Computed values

## tetragonal SrAu2Se4 [I41/a]
SevenNet-0 (machine-learned potential) results
Voigt–Reuss–Hill shear modulus: 8.05 GPa
isotropic Young's modulus in the Voigt–Reuss–Hill (VRH) scheme: 22.50 GPa
elastic constant C11: 43.40 GPa
elastic constant C12: 24.46 GPa
elastic constant C13: 33.93 GPa
elastic constant C33: 80.60 GPa

## In6ScBN8 [P-42m]
MACE-MPA-0 (machine-learned potential) results
V/N: 14 Å3/atom

## orthorhombic GaAlB2N4 [Amm2], uniaxially strained by +2% along [100], zero transverse strain
PBEsol results
lowest zone-center optical phonon frequency (negative if imaginary): 197.1 cm⁻¹
mean electronic dielectric constant ε_∞: 5.191
n_avg (long-wavelength limit, mean over directions): 2.278

## rutile SnO2 [P42/mnm], at 12 GPa
GLLB-SC results
hole conductivity effective mass (directional harmonic mean): 1.279 m0

## rhombohedral Zn [R-3m]
PBEsol+D3(BJ) results
remark: doubtful
avg. Fermi velocity v_F: 13.00 10⁵ m/s

## trigonal Sn2HfS6 [P-3m1], -1% (0001) biaxial strain
PBE+D3(BJ) results
V/N: 22 Å3/atom

## Sr2TiNbO6 [I4/m], +1% uniaxial strain along [100]
PW91 results
density of states within about 0.2 eV of the Fermi energy: 0.215 states/eV per atom

## cubic La2FeTiS6 [Fm-3m], at a pressure of 3 GPa
PBEsol results
a-axis lattice constant: 9.001 Å
mass per unit volume: 5.227 g/cm³
avg. NN distance r_NN: 2.396 Å
shortest bond length from La to its first coordination sphere: 3.183 Å
longest La–neighbour distance in the first coordination sphere: 3.183 Å
relative volume variation: -2.627 %